First-principles data

N solute at the Σ5(310)[001] STGB in bcc Mo, most stable interstitial site, one solute atom per 0.78 nm² | r²SCAN (remark: this method missed its lab check) | solute segregation energy, referenced to an interstitial site in bulk Mo (negative values favour segregation): -1.88 eV